DFT results

| Compound | Space group | Theory | V/N [Å3/atom] |
|---|---|---|---|
| Sc₂RuSn intermetallic | F4̄3m | r²SCAN | 18.3 |